Task: estimate the r2SCAN result for chalcopyrite zinc tin nitride (+0.5% equibiaxial strain in (001)).
Answer: lowest zone-centre optic mode frequency (negative when imaginary) 142.4 cm^-1

Task: estimate the HSE06 result for MgZn4Te5 (I-4m2).
Answer: lowest zone-centre optic mode frequency (negative when imaginary) 38.54 cm^-1

Task: estimate the r2SCAN result for Ga1 In1 S4 Sr1 (P4/nbm, no. 125).
Answer: lowest zone-centre optic mode frequency (negative when imaginary) 49.96 cm^-1, ε∞ (isotropic average) 5.015, long-wavelength index of refraction (isotropic average) 2.239 and ne − no 0.270

Task: estimate the PBEsol result for Mn2 Pt1 W1 (P4/mmm, no. 123) (uniaxial strain ε = +1.6% along [110]).
Answer: lowest zone-centre optic mode frequency (negative when imaginary) 112.3 cm^-1

Task: estimate the PET-OMAD-S (machine-learned potential) result for KIrTe2 (P-3m1).
Answer: lowest zone-centre optic mode frequency (negative when imaginary) 90.92 cm^-1, mean κ_lat (T = 300 K) 5.484 W/(m K), basal-plane (⊥ c) lattice thermal conductivity at T = 300 K 7.512 W/(m K), lattice thermal conductivity in the c direction at 300 K 1.429 W/(m K) and direction-averaged lattice contribution to the thermal conductivity at 300 K with every element isotopically pure 5.570 W/(m K)

Task: estimate the PBEsol result for In1 Y2 Zn1 (Amm2, no. 38).
Answer: lowest zone-centre optic mode frequency (negative when imaginary) 93.51 cm^-1

Q: What does BEEF-vdW give for Au2 Cd1 Cu1 Sc2 (I4/mmm, no. 139)?
A: The lowest zone-centre optic mode frequency (negative when imaginary) is 38.73 cm^-1.

Q: What does PBEsol give for SrHfF6 (Fm-3m) (started as Fm-3m)?
A: The lowest zone-centre optic mode frequency (negative when imaginary) is 29.55 cm^-1, the ε∞ (isotropic average) is 1.901, the long-wavelength index of refraction (isotropic average) is 1.379 and the ne − no is 0.000.

Task: estimate the HSE06+D3(BJ) result for Hf3 Se2 (I4/mmm, no. 139) (uniaxial strain ε = +1% along [110]).
Answer: lowest zone-centre optic mode frequency (negative when imaginary) 81.31 cm^-1

Q: What does r2SCAN+D3(BJ)-ATM give for BaInO6I (P312)?
A: The lowest zone-centre optic mode frequency (negative when imaginary) is 93.39 cm^-1, the ε∞ (isotropic average) is 3.206, the long-wavelength index of refraction (isotropic average) is 1.790 and the ne − no is -0.114.

Q: What does PBEsol give for S2 Se3 Te1 Zn6 (P1, no. 1) (+1.5% uniaxial deformation along [001], cell otherwise fixed)?
A: The lowest zone-centre optic mode frequency (negative when imaginary) is 54.95 cm^-1.

Q: What does LDA give for Br6 Cd1 Ge2 (C2/m, no. 12)?
A: The lowest zone-centre optic mode frequency (negative when imaginary) is 35.08 cm^-1.

Q: What does PBEsol give for LuNi2Si2 (I4/mmm) (+2% uniaxial strain along [100], other dimensions held)?
A: The lowest zone-centre optic mode frequency (negative when imaginary) is 132.2 cm^-1.

Q: What does LDA give for Ga2 O1 Ti6 (Fm-3m, no. 225)?
A: The lowest zone-centre optic mode frequency (negative when imaginary) is 156.0 cm^-1.

Task: estimate the SevenNet-l3i5 (machine-learned potential) result for Au1 Cs2 F6 Pb1 (Fm-3m, no. 225).
Answer: lowest zone-centre optic mode frequency (negative when imaginary) 22.67 cm^-1

Q: What does r2SCAN give for Al7 P4 Sb3 (R3m, no. 160)?
A: The lowest zone-centre optic mode frequency (negative when imaginary) is 37.46 cm^-1.